First-principles data

Formula & Symmetry & Theory & Remark & Result \\
\hline
Hf3C2N & P-3m1 & PET-OMAD-S (machine-learned potential) & - & elastic constant C44 189.4 GPa; Poisson's ratio (Hill average) 0.216; longitudinal speed of sound in a polycrystal 5.930 km/s; transverse speed of sound in a polycrystal 3.570 km/s; elastic Debye temperature 513.8 K \\
rhombohedral Zr₂V₃Ir & #166 & PET-MAD-S 1.6 (machine-learned potential) & - & elastic constant C44 66.00 GPa; Poisson's ratio (Hill average) 0.321 \\
HfTiN2 & P63/mmc & PET-OMAD-S (machine-learned potential) & - & elastic constant C44 155.4 GPa; Poisson's ratio (Hill average) 0.240; longitudinal speed of sound in a polycrystal 6.683 km/s; transverse speed of sound in a polycrystal 3.909 km/s; elastic Debye temperature 590.6 K \\
tetragonal CsAgCdTe₂ & #119 & PET-OMAD-S (machine-learned potential) & - & elastic constant C44 7.22 GPa; Poisson's ratio (Hill average) 0.314; longitudinal speed of sound in a polycrystal 2.359 km/s; transverse speed of sound in a polycrystal 1.229 km/s; elastic Debye temperature 128.6 K \\
rhombohedral Bi₃ScO₆ & #148 & SevenNet-0 (machine-learned potential) & - & elastic constant C44 27.74 GPa; highest zone-centre vibration of the computed cell 555.5 cm⁻¹; Poisson's ratio (Hill average) 0.310; longitudinal speed of sound in a polycrystal 3.688 km/s; transverse speed of sound in a polycrystal 1.933 km/s; elastic Debye temperature 254.3 K \\
Co2NiCu3 & P3m1 & EAM (force field) & - & elastic constant C44 46.07 GPa; Poisson's ratio (Hill average) 0.313; longitudinal speed of sound in a polycrystal 5.008 km/s; transverse speed of sound in a polycrystal 2.614 km/s; elastic Debye temperature 385.7 K \\
rhombohedral Li₃WO₃F₃ & #146 & PET-MAD-S 1.6 (machine-learned potential) & - & elastic constant C44 31.32 GPa; highest zone-centre vibration of the computed cell 938.8 cm⁻¹; Poisson's ratio (Hill average) 0.259; longitudinal speed of sound in a polycrystal 4.830 km/s; transverse speed of sound in a polycrystal 2.755 km/s; elastic Debye temperature 420.0 K \\
FePd2Zn & P4/mmm & SevenNet-l3i5 (machine-learned potential) & - & elastic constant C44 33.09 GPa; Poisson's ratio (Hill average) 0.394; longitudinal speed of sound in a polycrystal 4.298 km/s; transverse speed of sound in a polycrystal 1.800 km/s; elastic Debye temperature 250.1 K \\
tetragonal ordered Sr₀.₂₅Ca₀.₇₅Mg & #123 & MACE-MPA-0 (machine-learned potential) & - & elastic constant C44 23.28 GPa; Poisson's ratio (Hill average) 0.242 \\
tetragonal Nb₄Sn₃ & #139 & PET-OMat-S (machine-learned potential) & - & elastic constant C44 59.04 GPa; Poisson's ratio (Hill average) 0.296; longitudinal speed of sound in a polycrystal 4.989 km/s; transverse speed of sound in a polycrystal 2.687 km/s; elastic Debye temperature 329.5 K \\
ZrNbCGe & P-3m1 & PET-OMat-S (machine-learned potential) & - & elastic constant C44 136.9 GPa; Poisson's ratio (Hill average) 0.233; longitudinal speed of sound in a polycrystal 6.605 km/s; transverse speed of sound in a polycrystal 3.896 km/s; elastic Debye temperature 515.2 K \\
rhombohedral Mn₃Cr₄Fe₃CoSi₅ & #160 & MACE-MPA-0 (machine-learned potential) & - & elastic constant C44 84.48 GPa; highest zone-centre vibration of the computed cell 381.0 cm⁻¹; energy of mixing from Mn3Cr5Fe3Si5 and Mn3Fe3Co5Si5 in the R3m structure -8.958 meV/atom; Poisson's ratio (Hill average) 0.271; longitudinal speed of sound in a polycrystal 6.609 km/s; transverse speed of sound in a polycrystal 3.704 km/s \\
tetragonal TiCo₂Pt & #123 & EAM (force field) & - & elastic constant C44 100.5 GPa; Poisson's ratio (Hill average) 0.356 \\
Fe2Co2Pd & I4/mmm & PET-OMat-S (machine-learned potential) & - & elastic constant C44 110.1 GPa; Poisson's ratio (Hill average) 0.333; longitudinal speed of sound in a polycrystal 5.269 km/s; transverse speed of sound in a polycrystal 2.639 km/s; elastic Debye temperature 382.7 K \\
tetragonal FeCo₂Ni₂ & #107 & EAM (force field) & - & elastic constant C44 109.7 GPa; Poisson's ratio (Hill average) 0.329; longitudinal speed of sound in a polycrystal 5.351 km/s; transverse speed of sound in a polycrystal 2.703 km/s; elastic Debye temperature 404.0 K \\
tetragonal H₄NI & #129 & rev-vdW-DF2 & - & elastic constant C44 7.24 GPa; Poisson's ratio (Hill average) 0.232 \\
rhombohedral Pt₂AgCu₄ & #160 & EAM (force field) & - & elastic constant C44 32.96 GPa; Poisson's ratio (Hill average) 0.371; longitudinal speed of sound in a polycrystal 3.796 km/s; transverse speed of sound in a polycrystal 1.718 km/s; elastic Debye temperature 243.6 K \\
rhombohedral La₃Ag₂Al₇ & #166 & PET-OMAD-S (machine-learned potential) & - & elastic constant C44 32.43 GPa; highest zone-centre vibration of the computed cell 325.8 cm⁻¹; Poisson's ratio (Hill average) 0.301; longitudinal speed of sound in a polycrystal 4.496 km/s; transverse speed of sound in a polycrystal 2.400 km/s; elastic Debye temperature 291.7 K \\
Ti6In2N & P-3m1 & PET-OMat-S (machine-learned potential) & doubtful: the cell is unstable against strain in DFT & elastic constant C44 56.91 GPa; Poisson's ratio (Hill average) 0.285; longitudinal speed of sound in a polycrystal 5.675 km/s; transverse speed of sound in a polycrystal 3.110 km/s; elastic Debye temperature 406.5 K \\
rhombohedral LaAu₄AgGa₂ & #166 & PET-OMAD-S (machine-learned potential) & - & elastic constant C44 25.25 GPa; Poisson's ratio (Hill average) 0.421; longitudinal speed of sound in a polycrystal 3.055 km/s; transverse speed of sound in a polycrystal 1.127 km/s; elastic Debye temperature 141.6 K \\
tetragonal KAcCl₄ & #123 & PET-OMat-S (machine-learned potential) & - & elastic constant C44 7.55 GPa; Poisson's ratio (Hill average) 0.297 \\
rhombohedral Cr₂Hf₂C₃ & #160 & r²SCAN & doubtful & elastic constant C44 105.8 GPa; Poisson's ratio (Hill average) 0.240 \\
rhombohedral Nb₃V₈Ru & #160 & PET-MAD-S 1.6 (machine-learned potential) & - & elastic constant C44 53.84 GPa; Poisson's ratio (Hill average) 0.351 \\
tetragonal In₄GeS₃ & #139 & PET-MAD-S 1.6 (machine-learned potential) & - & elastic constant C44 25.66 GPa; Poisson's ratio (Hill average) 0.292; longitudinal speed of sound in a polycrystal 4.135 km/s; transverse speed of sound in a polycrystal 2.240 km/s; elastic Debye temperature 265.0 K \\